Simulation summary

We ran r2SCAN+U on NaNiRhCl6 (P-31c, no. 163) and found that its electron density of states mass is 16 m_e, its effective density of conduction states at 300 K is 1.6e+21 per cm³, its distance to the next conduction band of its spin is 0.00 eV, its distance to the conduction bottom of the other spin is 0.01 eV, its hole mass is 4.9 m_e and its hole density of states mass is 9.2 m_e.
When AgPbBiF6 (P-31c, no. 163) is calculated with r2SCAN meta-GGA, the electron density of states mass is 2.9 m_e, the effective density of conduction states at 300 K is 1.3e+20 per cm³, the distance to the next conduction band is 0.10 eV, the hole mass is 8.5 m_e, the hole density of states mass is 9.5 m_e and the effective density of valence states at 300 K is 7.4e+20 per cm³.
When MgMnSc2O6 (R-3, no. 148) is calculated with r2SCAN+U, the electron density of states mass is 9.7 m_e, the effective density of conduction states at 300 K is 7.5e+20 per cm³, the distance to the next conduction band of its spin is 0.00 eV, the distance to the conduction bottom of the other spin is 0.57 eV, the hole mass is 3.2 m_e and the hole density of states mass is 3.6 m_e.
When K2PbSeS (P21/m, no. 11) is calculated with r2SCAN+rVV10, the electron density of states mass is 1.6 m_e, the effective density of conduction states at 300 K is 5.1e+19 per cm³, the distance to the next conduction band is 0.97 eV, the hole mass is 1.0 m_e, the hole density of states mass is 2.3 m_e and the effective density of valence states at 300 K is 9e+19 per cm³.